formula & functional & remark & adatom binding energy relative to the free atom (negative = bound) [eV] \\
\hline
Cu adatom on N-covered Cu(111) (θ = 0.25 ML) & r²SCAN+rVV10 & this method missed its lab check on metal adatoms; the added element's arrangement is assumed & -4.189 \\
single Mo adatom on 2 ML pseudomorphic Ta/Mo(110) & RPBE & the same calculation in r2SCAN+rVV10 missed its lab check on metal adatoms; the added element's arrangement is assumed & -4.287 \\
isolated Cu adatom on Ru(0001) whose top layer contains Sn at a fraction of 1/4 & RPBE & the same calculation in r2SCAN+rVV10 missed its lab check on metal adatoms; the added element's arrangement is assumed & -2.570 \\